1. Ge2STe (space group #160), at 2 gigapascals: rVV10 lowest zone-center optical phonon frequency (negative if imaginary) 63.80 cm^-1
2. Hg3S5Se3Zn5 (space group #156), +2.4% equibiaxial strain in (0001): GGA-PBEsol (remark: without LO-TO splitting) highest Γ-point phonon frequency 318 cm^-1
3. Hf2GeS4Se2 (space group Cm): rVV10 atomic volume 23.9 Å^3/atom
4. B2F10Li3Na (space group #12): r²SCAN electron effective mass m* 0.68 mₑ
5. BaZn3In (space group I4mm): LDA DOS within ~0.2 eV of E_F 0.602 states/eV per atom
6. Mo3Nb2 (space group #166), at 6 gigapascals: HSE lowest zone-center optical phonon frequency (negative if imaginary) 213.8 cm^-1
7. CsO (cesium peroxide) (space group #71): BLYP electron effective mass m* 0.65 mₑ
8. MAX-phase CGaMo2, uniaxial strain ε = +1% along [1-100]: AM05 DOS within ~0.2 eV of E_F 0.555 states/eV per atom, strain energy 0.840 meV atom⁻¹, uniaxial stress (tension positive) 2.256 GPa
9. Ag2MgSe4Si (space group #121): HSE (remark: without LO-TO splitting) highest Γ-point phonon frequency 421 cm^-1
10. Se4TeZn5 (space group #119), (100) plane strained biaxially by +2%, remaining dimensions unchanged: r²SCAN lowest zone-center optical phonon frequency (negative if imaginary) 48.84 cm^-1
11. monoclinic V6C5 (space group C2/m): GGA-PBEsol formation energy from the elements -0.65 eV per atom
12. In3LaPt (space group #107): GGA-PBEsol formation energy from the elements -0.61 eV per atom
13. Al2LiRh (space group #225): HISS DOS within ~0.2 eV of E_F 0.288 states/eV per atom, Fermi-surface average of v_F 10.52 10⁵ m/s
14. Mo3Ir (space group Pm-3n): GGA-PBEsol DOS within ~0.2 eV of E_F 1.107 states/eV per atom
15. CdMgP4Sn2 (space group #82): PBEsol+D3(BJ) (remark: doubtful: it includes the strain energy of another functional's geometry) energy relative to the composition-weighted average of CdSnP2 and MgSnP2 in their I-42d forms -0.700 meV atom⁻¹
16. ScZrPd4Ga2 (space group P-6m2): MACE-MPA-0 (machine-learned potential) elastic stiffness coefficient c44 34.42 GPa, Poisson's ratio from the Hill-averaged bulk and shear moduli 0.345, polycrystalline longitudinal sound velocity 4.703 km/s, v_t (polycrystal) 2.286 km/s, elastic Debye temperature θ_D 294.1 K